- monolayer MoSe2 on VSe2: r2SCAN+rVV10 with HSE06 band edges (remark: this method failed a lab check: a barrier's change between two contacts, against spectra) Schottky barrier Φn 1.215 eV, Schottky barrier Φp 0.591 eV
- SrSiO3(10-1)/cubic ZrO2(111) interface: r2SCAN+rVV10 with HSE06 band edges valence band offset of SrSiO3 with respect to ZrO2 -1.23 eV, conduction band offset of SrSiO3 with respect to ZrO2 0.23 eV